Calculated properties

Compound & Symmetry & System & Functional & Remark & Result \\
\hline
Ni(111) with 1.2 I/nm² on the terrace & - & etch step *NiI + *I → NiI2(g) (the Ni is an adatom, and takes I from the terrace), surface unit cell of 0.83 nm² & transition-state theory on r2SCAN+rVV10 & not checked against measurements; the products lie above the transition state & log10 of the rate constant of crossing the barrier in s⁻¹ (25 °C) 10.2; log10 of the rate constant of crossing the barrier in s⁻¹ (250 °C) 11.2; log10 of the rate constant of crossing the barrier in s⁻¹ (600 °C) 11.7 \\
amorphous-phase Al$_2$O$_3$ with a clean, unfunctionalized surface & - & etch step ClF3(g) → ClF2 (on 1 Al and 1 O) + F (on 1 Al) (ClF3 breaking its Cl-F bond), 1.11 nm² supercell & r2SCAN+rVV10 & a lower product lies off this path; one patch of a glass that a learned potential made & change in the cell's outward dipole (with the products adsorbed, from the surface before the step) -0.01 e Å \\
gas-phase dissociative electron attachment e⁻ + Sc(iPr)Cl2 → Sc(iPr)Cl + Cl⁻ & - & - & CCSD(T)//ωB97X-D3(BJ) & not checked against measurements & thermochemical threshold energy at 0 K 1.91 eV \\
As dangling bond backed by two Ga and one As, near the Al$_2$O$_3$/As-terminated GaAs(001) interface & - & 1.2 Å into the GaAs from interface 1, the upper As-terminated (001) face of GaAs against Al2O3, total charge 0, reaction: among the atoms of As• + HCl, a step that breaks Cl-H and forms As-H & r2SCAN+rVV10 & one path at one site in one model; not checked against measurements & reaction energy (final less initial state) -1.73 eV \\
gas-phase abstraction Cu(P(CH3)3)(acac) + OH → Cu(CH3C(O)CHC(CH2)O)(P(CH3)3) + H2O & - & acac: acetylacetonate & transition-state theory with Eckart tunneling on PBE0-D3(BJ)//ωB97X-D3(BJ) & not checked against measurements & log10 of the rate constant in cm³ molecule⁻¹ s⁻¹ (100 °C, high-pressure limit) -10.4; log10 of the rate constant in cm³ molecule⁻¹ s⁻¹ (200 °C, high-pressure limit) -11.0; log10 of the rate constant in cm³ molecule⁻¹ s⁻¹ (300 °C, high-pressure limit) -11.3; log10 of the rate constant in cm³ molecule⁻¹ s⁻¹ (400 °C, high-pressure limit) -11.5 \\
(0001)-oriented WZ GaN between two shorted SrMoO$_3$(001) electrodes terminated by MoO$_2$ planes & - & 8 cation planes thick, cubic perovskite SrMoO3 strained to fit the film, abrupt single-domain model, at the interface that the polarization points away from & r2SCAN+rVV10 & not checked against measurements & distance from the film's outermost cations to the electrode's first plane 2.78 Å; buckling of the electrode's first plane 0.57 Å; Bader charge of the nearer half of the electrode 2.52 e/nm²; mean Bader charge of the film's outermost N -1.47 e; greatest height of the film's N beyond its outermost cations 0.75 Å \\
amorphous indium zinc oxide with an atomic In:Zn ratio of 1:2 & - & O atom (bonded to 1 In and 3 Zn; 2.63 Å from the defect) at an O vacancy holding one H (charge -1; as H on metal; the missing O was bonded to 1 In and 3 Zn; nearest metals Zn at 1.9 Å, Zn at 2.1 Å, In at 2.3 Å, Zn at 2.4 Å and Zn at 2.8 Å) & DFT (r2SCAN) & not checked against measurements; a learned potential made the glass; it may ionize in a larger cell; metals trap two of the electrons, and in HSE06 such forms are almost never as stable as charge +1; without the cell's charged background, about 0.2 eV higher per unit of positive charge; with the core hole its sign may differ & initial-state O 1s binding-energy shift (relative to its element's mean in the defect-free film) -0.22 eV; initial-state O 1s binding-energy shift (relative to the same atom without the defect) 0.15 eV \\
gaseous Mn(CF3)(CO)4⁺ & - & doublet, cation of: tetracarbonyl(trifluoromethyl)manganese & ωB97X-D3(BJ) & a ground state's spin is unsure & Hirshfeld charge on the Mn atom 0.14 e; Hirshfeld charge on the trifluoromethyl ligand 0.02 e; least positive Hirshfeld charge on one carbonyl ligand 0.19 e; most positive Hirshfeld charge on one carbonyl ligand 0.24 e; Hirshfeld spin population on the Mn atom 0.98; Hirshfeld spin population on the trifluoromethyl ligand -0.01 \\
tungsten disilicide & #139 & unsupported nanowire of diameter 2.04 nm with its axis along [100], made, 78-atom W$_{26}$Si$_{52}$ repeat unit & DFT (r2SCAN) & magnetic here, unlike the bulk, perhaps spuriously; functionals differ widely on its moments; its moments gain little, and may vanish with more k-points & largest atomic magnetic moment 0.44 μB; lowest atomic magnetic moment (negative if opposed to the largest) -0.02 μB; net sum of the atomic magnetic moments (per 78-atom cell) 1.64 μB \\
splitting of surface-bound SiH$_4$ into adsorbed SiH$_3$ and one hydrogen adatom on the silicon-terminated (10-12) face of NbSi$_2$ precovered with 16.9 niobium atoms per square nanometer & - & 1.53 nm² surface supercell & harmonic transition-state theory on RPBE//rev-vdW-DF2 & the surface itself rearranges; counts from the reactant's rearranged layer; the layer is metastable & log10 of the reaction probability per collision from the gas (300 °C) 0.0 \\
Ti on the Ni sublattice at the Σ7 (321)[-111] symmetric tilt GB of CsCl-ordered NiAl & - & one solute per 0.92 nm² of boundary area & DFT (r2SCAN) & not checked against measurements & segregation energy from a substitutional site in bulk NiAl (negative if bound) (most stable site) -1.19 eV \\
amorphous gallium zinc oxide with an atomic Ga:Zn ratio of 2:1 & - & O atom (bonded to 2 Ga and 1 Zn at 1.88 to 1.94 Å), quenched structure 6, no defects & DFT (r2SCAN) & such values missed their lab check; a learned potential made the glass & quadrupole coupling C_Q of ¹⁷O 6.23 MHz; field-gradient asymmetry η 0.35 \\
GaN(10-10), with one NH2 on each top Ga and one H on each top N, after replacing 4.1 NH2 per nm² by F & - & 0.99 nm² cell & r2SCAN+rVV10 & from a provisional projection & mean F-Ga ICOHP (added F bonded to 1 Ga) -6.81 eV; mean F-Ga bond order ICOBI (added F bonded to 1 Ga) 0.62 \\
a-In–Ga–Zn–O with cation ratio In:Ga:Zn = 1:1:2 & - & O atom (bonded to 1 In and 2 Zn; 3.21 Å from the defect) at interstitial H (charge +1; as a hydroxyl; nearest metals Ga at 2.5 Å, Zn at 2.6 Å, Ga at 2.7 Å, In at 2.7 Å and In at 2.8 Å) & LAK on r2SCAN geometries & such values missed their lab check; a learned potential made the glass; includes a lasting rearrangement of the glass & quadrupole coupling C_Q of ¹⁷O 1.07 MHz \\
wurtzite zinc oxide & - & nearest-neighbor Cu$_\text{Zn}$–S$_\text{O}$ pair, charge 0, spin 1/2, about Cs symmetry, nucleus: Cu with 3 O at 1.91 to 2.12 Å and 1 S at 2.22 Å, part of the defect and with the most spin & r2SCAN on HSE06 geometries & - & net spin on the atom (in its Voronoi cell) 0.593 electrons \\
silicon–oxygen bond rupture by HF$_2$⁻ together with NH$_4$⁺ in water for the Si(OSiH$_3$)$_2$(CH$_3$)–OSiH$_3$ cluster representing a low-k organosilicate & - & 3 extra explicit H2O, [preassociated etchant] = 1 M, associative alternative to the lowest-energy path found & LC-ωPBE-D3(BJ)/SMD//B3LYP-D4 & this method missed its lab check & Gibbs energy barrier at 25 °C (largest rise from the reactants or any minimum reached first) 68.3 kJ/mol \\
bare m-ZrO$_2$(001) surface & - & ordered monolayer of the carboxylic acid C11H5F17O2 (R-COOH → RCOO* + H*, R = 1H,1H,2H,2H-perfluorodecyl, H* on a surface anion) & optB88-vdW on rev-vdW-DF2 geometries & this kind of calculation missed its lab check; at one density or more, includes a rearrangement of the surface & packing density with the lowest energy per molecule (out of 1.86, 2.48 and 3.73) 1.86 molecules/nm² \\
CH3 adsorbed on Ru(0001) precovered with 1.9 chd per nm² & - & 1.59 nm² cell, chd: 1,3-cyclohexadiene & rev-vdW-DF2 & this method missed its lab check on clean surfaces; the clean surface's cell may differ in width & change in adsorption energy from the clean surface (positive if weaker) 0.19 eV \\
amorphous In-Ga oxide (In:Ga = 1:5) & - & Ga atom (neighbours O at 1.82, 1.85, 1.91 and 2.04 Å; nearest metal Ga at 2.98 Å; 4.96 Å from the defect) at an O vacancy holding one H (charge 0; as H on metal; the missing O was bonded to 3 Ga; nearest metals Ga at 1.9 Å, Ga at 1.9 Å, Ga at 2.5 Å, Ga at 3.3 Å and Ga at 3.5 Å) & HSE06 on r2SCAN geometries & not checked against measurements; a learned potential made the glass; this method's Ga and In couplings were 30 to 70% too small in two measured radicals; the isotropic part lacks core polarization; this form is never the stable one in HSE06 & isotropic ⁶⁹Ga hyperfine coupling 246 MHz; principal ⁶⁹Ga hyperfine value (smallest in size) 222 MHz; principal ⁶⁹Ga hyperfine value (middle in size) 224 MHz; principal ⁶⁹Ga hyperfine value (largest in size) 292 MHz \\
N_i migration along the (131) twin boundary of C54-phase TiSi$_2$ & - & with a the shortest axis and c the longest & DFT (PBEsol) & not checked against measurements & segregation energy from the same defect in bulk TiSi2 (negative if bound) -1.10 eV \\
amorphous In-Ga-Zn oxide (In:Ga:Zn = 3:2:1) & - & O atom (neighbours Ga at 1.97 Å (which has 4 O), Zn at 1.99 Å (4 O), In at 2.18 Å (5 O), In at 2.22 Å (6 O); 2.63 Å from the defect) at an O vacancy holding one H (charge +1; as H on metal; the missing O was bonded to 1 In, 1 Ga and 1 Zn; nearest metals Ga at 1.7 Å, In at 2.0 Å, Zn at 3.2 Å, Ga at 3.2 Å and In at 3.7 Å) & HSE06 ΔSCF on r2SCAN geometries & not checked against measurements; a learned potential made the glass; includes a lasting rearrangement of the glass; without the cell's charged background, about 0.2 eV higher per unit of positive charge & core-level O 1s binding-energy shift (relative to its element's mean in the defect-free film) 0.41 eV \\
α-quartz GeO2 & P3121 & Al on Ge's site next to Si on Ge's site, charge +1, spin 1, about C1 symmetry & DD-PBE0 on HSE06 geometries & - & net spin on all the Al atoms -0.02 electrons; net spin on all the Ge atoms -0.01 electrons; net spin on all the O atoms 2.04 electrons; net spin on all the Si atoms -0.01 electrons \\
hafnium diboride & #191 & La$_\text{Hf}$, chemical potentials bounded by the elemental phases or spontaneous vacancy formation, competing compounds not considered & DFT (r2SCAN) & not checked against measurements; may not be converged with the cell's size & solution energy (Hf-rich, La from bulk La) 4.80 eV; solution energy (B-rich, La from bulk La) 1.59 eV \\
aqueous cleavage of the Si-Si bond of SiF3-SiH2BH3⁻ (a cluster model of boron-doped silicon) by F⁻ & - & associative pathway, 3 additional explicit waters, etchant concentration 1 mol/L & DLPNO-CCSD(T)/CBS//B3LYP-D4 plus ωB97M-V/SMD solvation & this method missed its lab check; the change with temperature is unreliable; continuum solvation is poor at so high a charge; a lower path may exist & log10 of the Eyring rate per bond in s⁻¹ (80 °C, 1 mol/L of etchant) -9.7 \\
3C-silicon carbide & - & Mn$_\text{Si}$, 3C polytype, charge 0, spin 3/2, about Cs symmetry, nucleus: C with 3 Si at 1.85 to 1.89 Å and 1 Mn at 1.97 Å, 1.97 Å from the atom with the most spin & PBEsol on HSE06 geometries & - & isotropic ¹³C hyperfine coupling a -9.75 MHz; axial ¹³C hyperfine coupling b (A∥ = a + 2b) -1.15 MHz; net spin on the atom (in its Voronoi cell) -0.008 electrons \\
freestanding (010)-oriented Hf$_{0.5}$Zr$_{0.5}$O$_2$ thin film 6 cation layers thick, cut from the ferroelectric orthorhombic Pca2_1 phase & - & polar axis c, Hf and Zr in alternate planes, 2×1 cell, bare, doped with 2 Y for Hf and 1 O vacancy per 53 Å² cell, dopants in the outermost cation layer & one-shot HSE06 on r2SCAN+rVV10 orbitals and geometries & not checked against measurements; the k-mesh can miss a band edge & ionisation energy (face near the dopants) 7.18 eV; ionisation energy (far face) 8.84 eV; electron affinity (face near the dopants) 2.29 eV; electron affinity (far face) 3.96 eV; theoretical band gap (counting any surface states) 4.88 eV \\
C-type yttrium oxide & - & nearest-neighbor Al$_\text{Y}$–Zr$_\text{Y}$ pair, charge 0, spin 1/2, on the Y site with 6 O at a mean 2.28 Å and the Y site with 6 O at a mean 2.28 Å, about C1 symmetry, nucleus: Y with 6 O at 2.24 to 2.42 Å, with the most spin & PBEsol on HSE06 geometries & - & net spin on the atom (in its Voronoi cell) 0.176 electrons \\
H$_3$PO$_4$-assisted hydrolysis of the Si–N bond in the silicon nitride cluster model Si(NH$_2$)$_2$F-NHSiH$_3$ in aqueous solution & - & associative pathway, 3 additional explicit waters, etchant concentration 1 mol/L & B3LYP-D4/C-PCM & this method missed its lab check; probably overstates the barrier, as another protonated group would leave first; another of the molecules may react from a side branch more easily; ωB97M-V's Si-N barriers are far below those from measured etch rates & Gibbs energy rise at 25 °C (between the two points that set ωB97M-V's barrier) 59.3 kJ/mol \\
Br-modified H-Si(111) (originally one H on each top Si, 0.9 Br/nm² in place of H) & - & recoil ejection of SiBr from the surface, individual trajectory after a 18.78 eV surface-normal kick toward the vacuum on SiBr as a whole, linked to the slab by 3 Si–Si bonds, its Si located 2.26 Å below the uppermost atom, 1.15 nm² cell at 0 K & r2SCAN molecular dynamics & - & kinetic energy of the SiBr along the normal (at 73.42 fs) 8.94 eV; kinetic energy of the SiBr along the normal (at 87.69 fs) 8.27 eV; kinetic energy of the SiBr along the normal (at 100.46 fs) 7.93 eV \\
gas-phase ligand exchange Cu(iPr-amd) + SiH2I2 → CuI + SiH2IN(C(CH3)(NCH(CH3)2))(CH(CH3)2) & - & iPr-amd: N,N'-diisopropylacetamidinate & r2SCAN-D4//ωB97X-D3(BJ) & not checked against measurements & reaction enthalpy at 298 K -93.7 kJ/mol \\
Y-doped Σ19 (116)[1-10] symmetric tilt grain boundary in bcc Mo & - & one solute per 0.61 nm² of boundary area & DFT (r2SCAN) & not checked against measurements & free-surface segregation energy from a substitutional site in bulk Mo (negative if bound) (solute left where the cleavage finds it) -2.53 eV \\
aminated monoclinic HfO2(001), with 3.8 bridging NH2 and 3.8 bridging OH per nm², then modified (NH2 replaced by Cl: 0.9 per nm²) & - & recoil ejection of HfCl from the surface, kick along the outward normal to the group HfCl as a whole, which has 5 Hf-O bonds to the surface and whose Hf lies 2.54 Å below the highest atom, 1.06 nm² cell at 0 K, one trajectory after a recoil of 17.14 eV, the departing fragment being the kicked atoms with any ligands that hung on them, less any that have broken away & r2SCAN molecular dynamics & may be off, as the trajectory didn't conserve energy well & force pulling the departing fragment back (at 119.8 fs) 2.52 eV/Å; force pulling the departing fragment back (at 142.3 fs) 1.39 eV/Å; force pulling the departing fragment back (at 167.8 fs) -0.41 eV/Å; force pulling the departing fragment back (at 194.8 fs) 1.87 eV/Å; force pulling the departing fragment back (at 221.8 fs) 0.62 eV/Å; force pulling the departing fragment back (at 251.8 fs) -0.24 eV/Å \\